Formula  Space group  Functional  net magnetic moment μ [Bohr magnetons per atom]
Mg5CdS6  P31m  DFT-r2SCAN  0.00